{"compound": "SiHMe3 adsorbed on bare C54-TiSi2(001)", "system": "adsorbed as the whole molecule, 0.64 per square nanometre", "method": "r²SCAN+rVV10", "remark": "the thin slab distorts; the surface is metastable, as it has a lower form; at best metastable, as a reacted form is lower in r2SCAN+rVV10", "shortest interfacial H-Ti bond, adsorbate H to substrate Ti [Å]": 1.93, "largest change in Si-H bond length on adsorption [Å]": 0.018, "largest change in Si-C bond length on adsorption [Å]": -0.011}
{"compound": "monoclinic HfO2", "space_group": "P21/c", "system": "Mn on Hf's site, charge -2, spin 5/2, about C1 symmetry, nucleus: O with 3 Hf at 2.09 to 2.15 Å and 1 Mn at 2.44 Å, 2.44 Å from the atom with the most spin", "method": "r²SCAN on HSE06 geometries", "¹⁷O quadrupolar coupling constant CQ [MHz]": 1.51, "net unpaired spin inside the atomic Voronoi polyhedron [electrons]": 0.033}
{"compound": "stack of monoclinic HfO2(001) between TaN(001) electrodes", "method": "LAK", "remark": "one small model of the interface", "Bader electrons gained by the electrode per unit interface area [per nm²]": -1.49}
{"compound": "Cl substituting for Sc at the coincidence interface of Al3Sc(111) with N-terminated TiN(111)", "system": "one solute atom per 0.87 nm², matched at 1:4 surface cells, rotated by 0°, TiN strained by -3.4% and -3.4%", "method": "DFT (r2SCAN)", "remark": "not checked against measurements; an idealized interface, with no sites tried inside the TiN; the conductor would break within itself first", "free-surface segregation energy (substitutional, bulk Al3Sc reference, solute on the Al3Sc fracture face, negative = binding) [eV]": -3.27}
{"compound": "HBr/a-InGaZnO4 (coverage 7.7 nm⁻², clean starting surface)", "system": "1.16 nm² slab cell", "method": "r²SCAN+rVV10", "remark": "a rebuilt layer, which a real surface needn't reach; one patch of a glass that a learned potential made", "mean Bader charge of added Br bonded to 1 Ga [e]": -0.52, "mean Br-Ga bond distance for added Br coordinated to 1 Ga [Å]": 2.287}
{"compound": "cubic NiSi2", "space_group": "Fm-3m", "system": "V_NiV_Si", "method": "RPBE + transition-state theory with r²SCAN vibrations", "remark": "the same calculation in r2SCAN missed its lab check on diffusion in compounds; an unusually large prefactor, for which the harmonic approximation is untested", "log10 of the defect diffusion coefficient in cm²/s at 300 °C": -11.2}
{"compound": "the gas-phase dissociative electron attachment e⁻ + Mo(O2CH) → Mo + O2CH⁻", "method": "B2GP-PLYP-D3(BJ)//ωB97X-D3(BJ)", "remark": "not checked against measurements", "thermochemical threshold at 0 K [eV]": 0.32}
{"compound": "the gas-phase reaction CH2CHCHCCCH2 → CH2CHCCCCH + H2", "method": "PBE0-D3(BJ)", "remark": "not checked against measurements", "enthalpy of reaction at 298 K [kJ/mol]": 170.7, "entropy of reaction at 298 K and 1 bar [J/(mol K)]": 124}
{"compound": "2H-WS2 (P63/mmc) doped on the W site to Nb/(Nb + W) = 12.5% (2.3×10²¹ cm⁻³)", "system": "bulk layered structure, periodically repeated neutral impurities, r2SCAN+rVV10 lattice of the pure host, spin-orbit coupling not included", "method": "r²SCAN on r²SCAN+rVV10 geometries", "remark": "not checked against measurements", "ratio of free-hole concentration to dopant concentration": 1}
{"compound": "O vacancy in the vicinity of the a-Al2O3/a-HfO2 interface", "system": "5.5 Å into the amorphous HfO2 from interface 1, total charge +2, reaction: H in the O vacancy + H on a nearby anion → the vacancy + H2", "method": "HSE06 + transition-state theory with a kT/h prefactor", "remark": "one path at one site in one model; the reactants have a lower arrangement; not checked against measurements", "base-10 logarithm of the zero-point-corrected forward rate in s⁻¹ at 125 °C": 10.9, "base-10 logarithm of the zero-point-corrected forward rate in s⁻¹ at 400 °C": 12.0}
{"compound": "missing O atom with F added, near the boundary of amorphous HfO2 on amorphous InGaZn4O7", "system": "in the amorphous InGaZn4O7, 0.6 Å away from interface 1", "method": "HISS", "remark": "one site in one model; a nearby site is lower; a lower state of another sort isn't counted; includes a wider rearrangement of the stack; a lower structure may be missing; not checked against measurements", "energy of reaction for passivation, atoms referenced to F2 molecules, Fermi energy at midgap of a-InGaZn4O7 (negative = exothermic) [eV]": -3.23, "passivation reaction energy with HF as source and 1/2 H2 as by-product, EF at mid-gap of amorphous InGaZn4O7 (negative if exothermic) [eV]": -0.19}
{"compound": "amorphous 1:3:2 indium-gallium-zinc oxide", "system": "O atom (neighbours Ga at 1.86 Å (which has 4 O), Ga at 1.87 Å (4 O), Zn at 2.16 Å (4 O), Zn at 2.33 Å (4 O)), quenched sample #2, defects: none, rearranged to lower energy, broadening: 1 eV, energy calibration: measured ZnO peak", "method": "r²SCAN with half a core hole", "remark": "not checked against measurements; a learned potential made the glass", "X-ray absorption cross-section σ at O K-edge peak 1 of 3 [Mb]": 1.12, "O K-edge absorption cross section at the 2nd of 3 peaks [Mb]": 1.47, "O K-edge XANES peak cross-section (peak 3 of 3) [Mb]": 0.46}
{"compound": "sp²-hybridized amorphous BN", "system": "reaction B-N + NH3 → B-NH2 + H-N of one molecule with one B-N bond, at one 1.51 Å bond picked for a low transition state and for a low product, with the attacked B bonded to 3 N, and the leaving N to 3 B at angles of 105° and 135° to the bond, with the molecule beside it, before it reacts", "method": "r²SCAN+rVV10", "remark": "the glass is a bond-switching model; the molecule is no longer intact at the start", "separation between the B under attack and the departing N [Å]": 3.06, "B–N distance (attacked atom to the molecule's N) [Å]": 1.52, "interatomic distance between the reacting molecule's N and the migrating H [Å]": 1.03, "N(leaving)–H(transferred) distance [Å]": 3.70}
{"compound": "the aqueous cleavage of the Si-O bond of Si(OH)3-OAl(OH)2(H2O) (a cluster model of a silicate of Al) by OH⁻", "system": "3 further explicit waters, etchant at 1 mol/L, associative path", "method": "r²SCAN-D4/SMD//B3LYP-D4", "remark": "this method missed its lab check; includes the metal's uptake of water; the metal may hold too few waters; forms with a further bridge, which can be much lower, were left out", "complexation free energy at 25 °C (reactant complex minus separated reactants) [kJ/mol]": -81.3, "ΔG_TS1 vs. isolated reactants (Si–O bond making plus 2 H transfers, T = 25 °C) [kJ/mol]": 26.0, "Gibbs energy of the addition intermediate at 25 °C measured from the isolated reactants [kJ/mol]": -16.9, "ΔG(isolated reactants → transition state 2) for cleavage of the Si–O bond at 25 °C [kJ/mol]": -14.6, "G_rel of the product complex (25 °C, reference: infinitely separated reactants) [kJ/mol]": -59.5}
{"compound": "a-GaZnO (Ga:Zn = 1:1)", "system": "O atom (bonded to 1 Ga and 2 Zn; 3.12 Å from the defect) at an O vacancy (charge 0; the missing O was bonded to 2 Ga and 2 Zn; nearest metals Zn at 1.7 Å, Ga at 1.8 Å, Ga at 1.8 Å, Zn at 2.6 Å and Zn at 3.1 Å)", "method": "DFT (r2SCAN)", "remark": "such values missed their lab check; a learned potential made the glass; the sign means little, as η is near 1", "¹⁷O quadrupolar coupling constant C_Q [MHz]": -4.62, "electric-field-gradient (EFG) asymmetry η": 0.96}
{"compound": "tetragonal W2N", "space_group": "I41/amd", "system": "vacancy-assisted Ti migration, replacing tungsten, with a tungsten-site vacancy as its partner", "method": "PBEsol on r²SCAN geometries", "remark": "the same calculation in r2SCAN missed its lab check; may be off by 1 eV or more, as the host rearranges round the W vacancy; the host's order may not be its lowest", "diffusion activation energy at constant vacancy concentration [eV]": 5.09}
{"compound": "gaseous TiF3(NH2)", "system": "name: amidotrifluorotitanium", "method": "ωB97X-D3(BJ)", "net atomic charge of titanium in the Hirshfeld scheme [e]": 0.76, "q_Hirshfeld per F atom [e]": -0.23, "amido ligand charge (Hirshfeld) [e]": -0.06}
{"compound": "gas-phase dissociative ionization e⁻ + AgCl(CNMe) → Ag(CNMe) + Cl⁺ + 2 e⁻", "system": "CNMe: methyl isocyanide", "method": "r²SCAN-D4//ωB97X-D3(BJ)", "remark": "not checked against measurements", "thermochemical threshold at 0 K [eV]": 17.62}
{"compound": "monoclinic Ca2Pt2Ge", "space_group": "C2/c", "system": "r2SCAN-relaxed structure, b < c < a", "method": "PBEsol + Boltzmann transport with a constant mean free path", "remark": "the same calculation in r2SCAN missed its lab check; the mean Hall coefficient's sign depends on the scattering that is assumed; so anisotropic that a polycrystal's value can lie far from the mean", "direction-averaged ordinary low-field Hall coefficient RH at 295 K (negative for electrons) [×10⁻¹⁰ m³/C]": -0.626}
{"compound": "amorphous Ga-Zn oxide (Ga:Zn = 5:1)", "system": "O atom (neighbours Ga at 1.82 Å (which has 4 O), Ga at 1.87 Å (4 O), Zn at 1.93 Å (4 O); 3.18 Å from the defect) at an O vacancy holding two H (charge 0; as two H on metals; the missing O was bonded to 3 Ga; nearest metals Ga at 1.6 Å, Ga at 2.0 Å, Ga at 2.1 Å, Ga at 3.5 Å and Ga at 3.5 Å)", "method": "LAK on r²SCAN geometries", "remark": "such values missed their lab check; a learned potential made the glass", "¹⁷O quadrupolar coupling constant C_Q [MHz]": 5.52, "electric-field-gradient (EFG) asymmetry η": 0.31}
{"compound": "clean cobalt (0001) surface", "system": "reaction TiCl4 → TiCl3* + Cl*, in-plane cell area 0.84 nm²", "method": "r²SCAN+rVV10", "Ti–Cl separation at the saddle point for the bond that breaks [Å]": 2.68, "lower bound on the imaginary frequency of the transition state [cm-1]": 33, "ΔZPE‡ relative to the separated reactants [eV]": -0.02}
{"compound": "gas-phase reaction Ir(acac)(cod) + H2 → IrH(cod) + Hacac", "system": "acac: acetylacetonato, cod: 1,5-cyclooctadiene", "method": "PBE0-D3(BJ)", "remark": "not checked against measurements", "enthalpy of reaction at 298 K [kJ/mol]": 179.4, "entropy of reaction at 298 K and 1 bar [J/(mol K)]": 93}
{"compound": "sphalerite ZnSe", "system": "As_{i}", "method": "DD-RSH-CAM", "remark": "the guest may have taken a host atom's site", "nearest-neighbour As–Se distance, charge state +3 [Å]": 2.44}
{"compound": "gas-phase dissociative ionization e⁻ + AlCl(NEt2) → Al(NEt2)⁺ + Cl + 2 e⁻", "method": "B2GP-PLYP-D3(BJ)//ωB97X-D3(BJ)", "remark": "not checked against measurements", "thermochemical threshold at 0 K [eV]": 10.91}